First-principles data

AlGa (R-3m), -1.5% biaxial strain in the (0001) plane
functional: AM05
N(E) within ~0.2 eV of E_F: 0.399 states/eV per atom
mean Fermi velocity ⟨v_F⟩: 14.05 10⁵ m/s

La2Pd4GaAl3 (P-4m2), -3.6% uniaxial strain along [001], other dimensions held
functional: MS-PBEl
N(E) within ~0.2 eV of E_F: 0.590 states/eV per atom
σ_uniaxial (tensile > 0): -5.328 GPa

Ce2RhCuGe4 (#38)
functional: DFT-PBEsol
remark: doubtful
N(E) within ~0.2 eV of E_F: 1.805 states/eV per atom
spin polarization around the Fermi energy: 13.37 %

Te3Se4 (#12), external pressure of 6 GPa
functional: HSE06+D3(BJ)
N(E) within ~0.2 eV of E_F: 0.273 states/eV per atom

CuP2WSe6 (#5)
functional: rev-vdW-DF2
remark: doubtful: a missing or small moment may come from starting with too little spin, or none
N(E) within ~0.2 eV of E_F: 0.585 states/eV per atom

Mn6CoNi (P-6m2)
functional: rev-vdW-DF2
N(E) within ~0.2 eV of E_F: 1.285 states/eV per atom
spin polarization around the Fermi energy: 1.07 %
highest spin moment of any atom: 0.085 Bohr magnetons

La2Co4InGa3 (P-4m2)
functional: TASK
N(E) within ~0.2 eV of E_F: 0.567 states/eV per atom

BaAg2Ga (#166)
functional: DFT-r2SCAN
N(E) within ~0.2 eV of E_F: 0.528 states/eV per atom
mean Fermi velocity ⟨v_F⟩: 5.852 10⁵ m/s

Ba4Pt (Pm-3m), +0.75% biaxial strain in the (001) plane
functional: DFT-r2SCAN
N(E) within ~0.2 eV of E_F: 0.753 states/eV per atom
energy relative to the unstrained structure: 0.656 meV per atom
average in-plane stress (σ_xx + σ_yy)/2 (tensile > 0): 0.261 GPa

La5Si4 (C2/m)
functional: HISS
N(E) within ~0.2 eV of E_F: 0.562 states/eV per atom

BaIrPtO6 (#149), (0001)-plane biaxial strain: +1%, cell clamped out of plane
functional: OFR2
N(E) within ~0.2 eV of E_F: 0.400 states/eV per atom
spin polarization around the Fermi energy: -5.54 %
highest spin moment of any atom: 1.137 Bohr magnetons
energy relative to the unstrained structure: 2.428 meV per atom
average in-plane stress (σ_xx + σ_yy)/2 (tensile > 0): 2.757 GPa

Hf2VW3 (#123), keeping the Ta2VW3 lattice
functional: rVV10
N(E) within ~0.2 eV of E_F: 1.250 states/eV per atom

Pt5Ag (#123)
functional: DFT-r2SCAN
N(E) within ~0.2 eV of E_F: 1.340 states/eV per atom

CoNi2Se4 (#12), under biaxial strain of -0.5% in the (010) plane
functional: DFT-r2SCAN
N(E) within ~0.2 eV of E_F: 0.578 states/eV per atom
energy relative to the unstrained structure: 0.473 meV per atom
average in-plane stress (σ_xx + σ_yy)/2 (tensile > 0): -0.784 GPa

Y2PdGe (P21/m)
functional: DFT-r2SCAN
N(E) within ~0.2 eV of E_F: 0.255 states/eV per atom

Sr3Al2In4 (#12)
functional: HISS
N(E) within ~0.2 eV of E_F: 0.292 states/eV per atom

rock-salt mercury(II) sulfide (#225)
functional: DFT-r2SCAN
N(E) within ~0.2 eV of E_F: 0.405 states/eV per atom
mean Fermi velocity ⟨v_F⟩: 5.141 10⁵ m/s

TiMo3 (#225), (111)-plane biaxial strain: +3%, cell clamped out of plane
functional: vdW-DF
N(E) within ~0.2 eV of E_F: 0.861 states/eV per atom
mean Fermi velocity ⟨v_F⟩: 5.284 10⁵ m/s

Au4CuBi4 (#121)
functional: DFT-r2SCAN
N(E) within ~0.2 eV of E_F: 0.462 states/eV per atom

ScB2C (Pmma)
functional: mBEEF
N(E) within ~0.2 eV of E_F: 0.243 states/eV per atom

Ti5Mo4Al (#123)
functional: DFT-PBEsol
N(E) within ~0.2 eV of E_F: 1.335 states/eV per atom

RbPrTe2 (#166)
functional: mBEEF
N(E) within ~0.2 eV of E_F: 0.931 states/eV per atom
mean Fermi velocity ⟨v_F⟩: 1.130 10⁵ m/s
spin polarization around the Fermi energy: 99.80 %
highest spin moment of any atom: 2.078 Bohr magnetons

Hf2IrAl5 (C2/m)
functional: DFT-HSE06
N(E) within ~0.2 eV of E_F: 0.319 states/eV per atom
Voigt–Reuss–Hill shear modulus: 64.06 GPa
VRH-averaged elastic modulus E: 164.7 GPa
Poisson's ratio from the Hill-averaged bulk and shear moduli: 0.286
longitudinal sound velocity v_l (polycrystalline): 5.051 km/s
polycrystalline shear wave velocity: 2.766 km/s

Y2PbC (#194), keeping the Y2SnC lattice
functional: MS0
N(E) within ~0.2 eV of E_F: 0.339 states/eV per atom

Ag4Ni4Bi (I4/mmm), on the lattice of Ag4Cd4Bi
functional: DFT-r2SCAN
N(E) within ~0.2 eV of E_F: 0.585 states/eV per atom
spin polarization around the Fermi energy: -41.62 %
highest spin moment of any atom: 0.818 Bohr magnetons

RbAg3F6 (Cmmm), on the lattice of KAg3F6
functional: DFT-PBEsol
N(E) within ~0.2 eV of E_F: 0.411 states/eV per atom

PbGe9 (#119)
functional: SCAN
N(E) within ~0.2 eV of E_F: 0.066 states/eV per atom

Au6InSb (#25), uniaxially strained by +3% along [100]
functional: DFT-r2SCAN
remark: doubtful: the k-mesh, or the interpolation on it, may be too coarse
N(E) within ~0.2 eV of E_F: 0.290 states/eV per atom

ZrW2C3 (#71)
functional: DFT-r2SCAN
N(E) within ~0.2 eV of E_F: 0.418 states/eV per atom

Ru3In2B2 (#65)
functional: optB88-vdW
N(E) within ~0.2 eV of E_F: 0.596 states/eV per atom

NbCo3 (#139)
functional: DFT (LDA)
N(E) within ~0.2 eV of E_F: 1.179 states/eV per atom
mean Fermi velocity ⟨v_F⟩: 2.325 10⁵ m/s
spin polarization around the Fermi energy: -8.88 %
highest spin moment of any atom: 0.714 Bohr magnetons

Sc2RhCu (#225)
functional: DFT-HSE06
N(E) within ~0.2 eV of E_F: 0.514 states/eV per atom
mean Fermi velocity ⟨v_F⟩: 6.400 10⁵ m/s
Voigt–Reuss–Hill shear modulus: 41.14 GPa
VRH-averaged elastic modulus E: 110.5 GPa
single-crystal elastic constant C11: 166.7 GPa
single-crystal elastic constant C12: 92.33 GPa